Calculated properties

Calculations on Ga3Sr2Ba in P-1 with r²SCAN+SOC yield an energy relative to the composition-weighted average of BaGa and SrGa in their R-3m forms of 2.675 meV/atom.

Calculations on Ga6Sr5Ba in Cm with SOGGA11 (remark: doubtful) yield an energy relative to the composition-weighted average of BaGa and SrGa in their R-3m forms of 2.553 meV/atom.

With DFT (LDA), we obtain for Ga3SrBa2 in P-1 (remark: doubtful: it includes the strain energy of another functional's geometry) an energy relative to the composition-weighted average of BaGa and SrGa in their R-3m forms of 1.005 meV/atom.